Simulation summary

Formula  Symmetry  Case  Functional  Remark  Result
ordered Hg0.5Zn0.5S0.5Se0.5  Cm, monoclinic  Te atom occupying a S lattice site (Te_S) (next to 1 Hg and 3 Zn), 1/9 substitution  DFT (PBEsol)  -  calculated E_gap (HOMO-LUMO) 0.000 eV
cerium titanium oxide CeTi2O6  P-31m, trigonal  (10-11) face, film 13.0 angstroms in thickness  r2SCAN meta-GGA  -  γ_surf 0.82 J m⁻²
yttrium manganese iridium silicide Y2MnIr4Si3  P-4m2, tetragonal  neutral Ir vacancy (V_Ir) (site 1 of 3), 30-atom supercell  BEEF-vdW  not the ground state  DOS near EF (about ±0.4 eV) 0.617 states/eV per atom; spin polarisation near the Fermi level -5.26 %; net spin magnetic moment per cell 9.634 Bohr magnetons; largest single-site spin moment (m_max) 3.263 Bohr magnetons
Pd4Al  P213  (001) surface, 6.6 Å film  HSE06 hybrid DFT  -  calculated energy band gap 0.00 eV